gallium(III) nitride (GaN), Cd–Fe defect pair (CdGa–FeGa), charge -1, spin 5/2, about Cs symmetry, nucleus: Cd with 4 N at 2.17 to 2.19 Å, part of the defect, 3.19 Å from the atom with the most spin | PBEsol on HSE06 geometries (remark: the isotropic part lacks core polarization) | ¹¹¹Cd isotropic hyperfine coupling constant -9.54 MHz | axial hyperfine parameter b of ¹¹¹Cd (defined by A∥ = a + 2b) -2.51 MHz